Within r2SCAN, an As vacancy near the interface of Al2O3 on Ga-terminated GaAs(001) (4.7 Å into the GaAs from interface 1, the upper cation-terminated (001) face of GaAs against Al2O3, at a site bonded to 4 Ga) (remark: one site in one model; a metastable level in HSE06; the same calculation in HSE06 missed its lab check) is found to have an Et − Ev (+1/0), GaAs of 0.45 eV and an Et − Ev (0/-1), GaAs of 0.45 eV.